{"formula": "a-InGaZnO4 at a low density of 5.53 g/cm³", "case": "O atom (neighbours Zn at 1.91 Å (which has 4 O), Zn at 2.07 Å (5 O), In at 2.14 Å (4 O), In at 2.23 Å (5 O); 2.37 Å from the defect) at an O vacancy (charge +1; the missing O was bonded to 2 In and 2 Zn; nearest metals In at 1.9 Å, In at 2.2 Å, Zn at 2.4 Å, Zn at 3.1 Å and Zn at 3.6 Å)", "xc": "LAK on r²SCAN geometries", "remark": "not checked against measurements; a learned potential made the glass; this form is never the stable one in HSE06", "¹⁷O a_iso [MHz]": -60.3, "¹⁷O HFC tensor principal value of least magnitude [MHz]": -51.4, "¹⁷O hyperfine tensor eigenvalue of second-largest magnitude [MHz]": -51.6, "principal ¹⁷O HFCC (largest in magnitude) [MHz]": -78.0}